First-principles data

Calculations on N on O's site with added H near the interface of amorphous Al2O3 on bixbyite In2O3(001) (2.5 Å into the bixbyite In2O3 from interface 1) with HSE06 (remark: one site in one model; not checked against measurements) yield a binding energy (positive if bound) relative to interstitial H 7.3 Å into the bixbyite In2O3 (Fermi level at the CBM of bixbyite In2O3) of 1.07 eV.